DFT results

Compound, Space group, System, Method, Remark, Result
SnPb2SSe2, P-3m1, -, DFT (r2SCAN), -, calculated density 7.196 g cm⁻³; average nearest-neighbor distance ⟨dNN⟩ 3.005 Å; cell parameter a 4.284 Å; c-axis lattice parameter 10.50 Å; average of the 6 shortest interatomic distances from the Sn site 3.013 Å
InAg6Al, P-6m2, -, hybrid DFT (HSE06), -, DOS within ~0.2 eV of EF 0.293 states/eV per atom
MoSn2S6, R-3, -, rVV10, without LO-TO splitting, highest phonon wavenumber at q = 0 (without LO–TO splitting) 329 cm-1
SrLa2SnO6, R-3, -, hybrid DFT (HSE06), -, calculated min. direct gap 5.828 eV
inverse perovskite Ca3SnO, -, uniaxial strain ε = -3% along [111], GAM, -, lowest optical-branch frequency at the BZ center (negative for an imaginary mode) 124.0 cm-1
CsScMnCl6, P312, -, revPBE0, -, calculated Eg 5.5 eV
Ba4SSe3, Pmmm, -, TASK, -, reciprocal of the direction-averaged inverse hole effective mass 0.626 m_e
SnGe3Si6, Imm2, "biaxial ε∥ = -3%, (100) plane", BEEF-vdW, -, strain energy 22.03 meV atom⁻¹; average in-plane stress (tensile positive) -4.983 GPa
BaAu3B2, P6/mmm, -, DFT (PBEsol), -, K0 138 GPa
In5P4Sb, Imm2, "(100) plane strained biaxially by -3.6%, remaining dimensions unchanged", GFN1-xTB (tight binding), -, lowest optical-branch frequency at the BZ center (negative for an imaginary mode) -44.84 cm-1
In2O3, Pbcn, "biaxial ε∥ = -1.5%, (010) plane", PBE0-1/3, -, lowest optical-branch frequency at the BZ center (negative for an imaginary mode) 102.5 cm-1
Au2InSi3, P-4m2, -, DFT (LDA), -, DOS within ~0.2 eV of EF 0.343 states/eV per atom
VRhGe, F-43m, -, CAM-B3LYP, -, lowest optical-branch frequency at the BZ center (negative for an imaginary mode) 232.5 cm-1
Mg2AsP3, C2, -, DFT (PBEsol), -, lowest optical-branch frequency at the BZ center (negative for an imaginary mode) 106.7 cm-1
TiTaAl6, C2/m, -, DFT (LDA), -, DOS within ~0.2 eV of EF 0.320 states/eV per atom
Cs2KCdF6, C2/m, -, hybrid DFT (HSE06), -, DOS within ~0.2 eV of EF 0.938 states/eV per atom